B2 MnPd(110) surface, 8.7 Å thick film by PBEsol (remark: not the ground state) => density of states within about 0.2 eV of the Fermi level 0.560 states/eV per atom, spin polarisation near the Fermi level -44.92 %
Hf3Ti2Se6Te4 (P3m1), neutral Hf vacancy (site 2 of 3), 45-atom cell, from the pure elements by PET-OMat-S (machine-learned potential) (remark: doubtful: it includes the strain energy of another functional's geometry) => formation energy 6.23 eV